Computed values

With r2SCAN meta-GGA, we obtain for W5Mo2 in R-3m a density of 16.65 g cm⁻³, an average nearest-neighbour interatomic distance of 2.738 Å, a cell parameter a of 4.475 Å, a c of 19.17 Å and a mean Mo-site bond distance (CN = 14) of 2.921 Å.
Calculations on TaNbO2I6 in Cm with r2SCAN+D3(BJ) yield a density of 5.646 g cm⁻³, an average nearest-neighbour interatomic distance of 2.420 Å, a cell parameter a of 14.74 Å, a unit cell dimension b of 3.862 Å, a c of 12.73 Å and an angle between the a and c axes of the conventional cell of 120.0 deg.
Calculations on SnAu4La in P6/mmm with r2SCAN meta-GGA yield a density of 12.95 g cm⁻³, an average nearest-neighbour interatomic distance of 2.914 Å, a cell parameter a of 4.768 Å, a c of 6.809 Å and a mean La-site bond distance (CN = 14) of 3.320 Å.
With r2SCAN meta-GGA, we obtain for BiPb2SbSe5 in Cm a density of 6.770 g cm⁻³, an average nearest-neighbour interatomic distance of 2.776 Å, a cell parameter a of 13.64 Å, a unit cell dimension b of 5.976 Å, a c of 9.598 Å and an angle between the a and c axes of the conventional cell of 134.4 deg.
With HSE06 hybrid DFT, we obtain for Zn2LiNaCs2Se4 in C222 a density of 4.457 g cm⁻³, an average nearest-neighbour interatomic distance of 2.786 Å, a cell parameter a of 6.123 Å, a unit cell dimension b of 14.76 Å, a c of 6.122 Å and a mean Cs-site bond distance (CN = 20) of 4.101 Å.
In the lab, Ca (P63/mmc) shows a = 3.98, c = 6.52 Å (β, hcp). In the lab, Ca (fcc, Fm-3m) shows a density of 1.54 g/cm³ (293 K, macroscopic). Calculations on hcp calcium metal in P63/mmc with r2SCAN meta-GGA yield a density of 1.530 g cm⁻³, an average nearest-neighbour interatomic distance of 3.935 Å, a cell parameter a of 3.935 Å, a c of 6.489 Å and a d_min(Ca–any atom) of 3.935 Å.
With DFT (PBEsol), we obtain for NaAgTe in Cmme a density of 4.709 g cm⁻³, an average nearest-neighbour interatomic distance of 2.802 Å, a cell parameter a of 7.806 Å, a unit cell dimension b of 9.483 Å and a mean Te-site bond distance (CN = 2) of 2.628 Å.
Calculations on Zr2Se3Te in P-6m2 with r2SCAN+rVV10 yield a density of 5.622 g cm⁻³, an average nearest-neighbour interatomic distance of 2.764 Å, a cell parameter a of 3.747 Å, a c of 26.57 Å and a mean Zr-site bond distance (CN = 6) of 2.765 Å.
In the lab, Rh3Sc (Pm-3m) shows a = 3.898 Å (ordered Cu3Au type). Calculations on L12 Rh3Sc with r2SCAN meta-GGA yield a density of 9.934 g cm⁻³, an average nearest-neighbour interatomic distance of 2.755 Å, a cell parameter a of 3.896 Å and a mean Sc-site bond distance (CN = 12) of 2.755 Å.
Calculations on Zn3Te2Se in Immm with r2SCAN meta-GGA yield a density of 6.676 g cm⁻³, an average nearest-neighbour interatomic distance of 2.722 Å, a cell parameter a of 3.917 Å, a unit cell dimension b of 5.606 Å, a c of 12.01 Å and a mean Zn-site bond distance (CN = 6) of 2.806 Å.
With r2SCAN meta-GGA, we obtain for Ti4WC5 in I4/m a density of 7.153 g cm⁻³, an average nearest-neighbour interatomic distance of 2.149 Å, a cell parameter a of 6.844 Å, a c of 4.316 Å and a mean W-site bond distance (CN = 6) of 2.162 Å.
Calculations on Al3ZnHf2 in R-3m with r2SCAN meta-GGA yield a density of 8.304 g cm⁻³, an average nearest-neighbour interatomic distance of 2.743 Å, a cell parameter a of 5.259 Å, a c of 12.61 Å and a mean Hf-site bond distance (CN = 16) of 3.095 Å.
With r2SCAN meta-GGA, we obtain for AlAuBa2O4 in P4/mmm a density of 7.502 g cm⁻³, an average nearest-neighbour interatomic distance of 2.165 Å, a cell parameter a of 3.914 Å, a c of 8.130 Å and a mean Al-site bond distance (CN = 6) of 1.987 Å.
With r2SCAN+D3(BJ), we obtain for HfZr2S3Se3 in P3m1 a density of 5.338 g cm⁻³, an average nearest-neighbour interatomic distance of 2.597 Å, a cell parameter a of 3.715 Å, a c of 18.07 Å and a mean Zr-site bond distance (CN = 6) of 2.624 Å.
Calculations on AlCuNiNb in P-6m2 with r2SCAN meta-GGA yield a density of 7.294 g cm⁻³, an average nearest-neighbour interatomic distance of 2.476 Å, a cell parameter a of 4.073 Å, a c of 7.673 Å and a mean distance between the Nb site and its first-shell neighbors of 2.743 Å.
Calculations on Hf3C in Immm with r2SCAN meta-GGA yield a density of 12.44 g cm⁻³, an average nearest-neighbour interatomic distance of 2.255 Å and an average bond length from Hf to its 2 closest atoms of 2.258 Å.
With r2SCAN meta-GGA, we obtain for RhMo3Ti4 in Pmmm a density of 7.859 g cm⁻³, an average nearest-neighbour interatomic distance of 2.694 Å, a cell parameter a of 3.105 Å, a unit cell dimension b of 4.478 Å, a c of 8.846 Å and a mean Rh-site bond distance (CN = 8) of 2.702 Å.
With r2SCAN meta-GGA, we obtain for Na2BrF in P4/mmm a density of 2.927 g cm⁻³, an average nearest-neighbour interatomic distance of 2.715 Å, an average bond length from F to its 6 closest atoms of 2.739 Å and an average bond length from Br to its 6 closest atoms of 2.739 Å.
With r2SCAN meta-GGA, we obtain for Al6P4AsSb in P3m1 a density of 2.998 g cm⁻³, an average nearest-neighbour interatomic distance of 2.411 Å, a cell parameter a of 3.966 Å, a c of 19.62 Å and a mean Al-site bond distance (CN = 4) of 2.439 Å.
With r2SCAN meta-GGA, we obtain for In4Sb3P in P-43m a density of 5.441 g cm⁻³, an average nearest-neighbour interatomic distance of 2.698 Å, a cell parameter a of 6.391 Å, an average bond length from P to its 4 closest atoms of 2.625 Å and an average bond length from Sb to its 4 closest atoms of 2.818 Å.
As measured, RuSi (cubic) has a density of 8.246 g/cm³. With r2SCAN meta-GGA, we obtain for RuSi in Pnma a density of 7.986 g cm⁻³, an average nearest-neighbour interatomic distance of 2.436 Å, a cell parameter a of 5.733 Å, a unit cell dimension b of 2.964 Å, a c of 6.323 Å and a mean Ru-site bond distance (CN = 10) of 2.641 Å.
With r2SCAN meta-GGA, we obtain for MoTi in I4/mmm a density of 7.491 g cm⁻³, an average nearest-neighbour interatomic distance of 2.709 Å, a cell parameter a of 4.473 Å, a c of 12.75 Å and a mean Mo-site bond distance (CN = 8) of 2.724 Å.
Calculations on LaPd2Pt2Ag in Imm2 with DFT (PBEsol) yield a density of 13.11 g cm⁻³, an average nearest-neighbour interatomic distance of 2.807 Å, a cell parameter a of 5.325 Å, a unit cell dimension b of 5.347 Å, a c of 7.560 Å and a mean La-site bond distance (CN = 16) of 3.166 Å.
Calculations on HoCo3B2 in P6/mmm (+1.5% uniaxial strain along [11-20]) with DFT (PBEsol) yield a density of 9.593 g cm⁻³, an average nearest-neighbour interatomic distance of 2.185 Å and a smallest first-neighbour distance of boron of 2.049 Å.
With r2SCAN meta-GGA, we obtain for Ag2CaBaTe2F2 in P4mm a density of 6.187 g cm⁻³, an average nearest-neighbour interatomic distance of 2.692 Å, a cell parameter a of 4.338 Å, a c of 9.790 Å and a mean Ca-site bond distance (CN = 4) of 2.435 Å.
Experiment gives TiN (face-centred cubic, Fm-3m) a density of 5.4 g/cm³ (298 K). With r2SCAN meta-GGA, we obtain for TiN (titanium(III) nitride) in P63/mmc a density of 5.234 g cm⁻³, an average nearest-neighbour interatomic distance of 2.143 Å, a cell parameter a of 2.970 Å, a c of 5.138 Å and a mean Ti-site bond distance (CN = 6) of 2.143 Å.
Experimentally, Mg2Ga (P-62c) has a density of 3.25 g/cm³ (single crystal, X-ray density). Calculations on Mg2Ga in P-62m with r2SCAN meta-GGA yield a density of 3.337 g cm⁻³, an average nearest-neighbour interatomic distance of 2.824 Å, a cell parameter a of 7.678 Å, a c of 3.460 Å and a mean Ga-site bond distance (CN = 9) of 2.870 Å.
Calculations on Mg3AsCl3 in Pm-3m with r2SCAN meta-GGA yield a density of 2.880 g cm⁻³, an average nearest-neighbour interatomic distance of 2.636 Å, a cell parameter a of 5.273 Å and a mean Mg-site bond distance (CN = 6) of 2.636 Å.
Calculations on Ba2GaO3Br in P4/nmm with r2SCAN meta-GGA yield a density of 5.895 g cm⁻³, an average nearest-neighbour interatomic distance of 2.353 Å, a cell parameter a of 4.028 Å, a c of 16.40 Å and a mean Ga-site bond distance (CN = 5) of 2.010 Å.
Experiment gives WGe2 (MoSi2 type, I4/mmm) a density of 12.1 g/cm³ (X-ray density, Ge-rich limit of homogeneity range, X-ray powder diffraction). Calculations on WGe2 (tungsten digermanide) in Fddd with r2SCAN meta-GGA yield a density of 12.05 g cm⁻³, an average nearest-neighbour interatomic distance of 2.656 Å, a cell parameter a of 4.777 Å, a unit cell dimension b of 8.347 Å, a c of 9.100 Å and a mean W-site bond distance (CN = 10) of 2.729 Å.
With r2SCAN meta-GGA, we obtain for LuScB4 in Pmmm a density of 6.876 g cm⁻³, an average nearest-neighbour interatomic distance of 2.071 Å, an average bond length from Sc to its 12 closest atoms of 2.568 Å and an average bond length from Lu to its 12 closest atoms of 2.589 Å.
With r2SCAN meta-GGA, we obtain for PbCoFeTa in F-43m a density of 13.89 g cm⁻³, an average nearest-neighbour interatomic distance of 2.693 Å, a cell parameter a of 6.219 Å and a mean Ta-site bond distance (CN = 8) of 2.693 Å.